## amorphous SiO₂ with a surface OH density of 4.1 nm⁻², band of the Si-O stretch of O bonded to Hf and Si (mixed with the bend of OH bonded to Si; 2 modes per cell) at the reacting site before the step O-H* + O-Hf(NEtMe)3* → (O)2Hf(NEtMe)2* + HNEtMe (earlier: Hf(NEtMe)4 binds at O-H and loses NEtMe as HNEtMe), in-plane cell area of 1.5 nm²
PBEsol results
remark: one small patch, and a learned potential made the glass
mean length of the stretching bonds: 1.626 Å

## bare amorphous HfO2, O atom (in C2H3O2; bonded to C, and to Hf of the surface) of reacted acetic acid (split into C2H3O2 (on Hf) and H (on O)), coverage 0.84 per nm²
r2SCAN ΔSCF on r2SCAN+rVV10 geometries results
remark: its lab check passed, but had no case like this; one small patch, and a learned potential made the glass; other products may be lower
core-level O 1s binding energy (from the vacuum level of the adsorbate-free surface, calibrated to one measured line): 537.11 eV
core-level O 1s binding-energy shift (relative to the substrate's own line): 1.50 eV
initial-state part of the O 1s shift (relative to the substrate's own line): 0.55 eV
final-state (screening) part of the O 1s shift (relative to the substrate's own line): 0.95 eV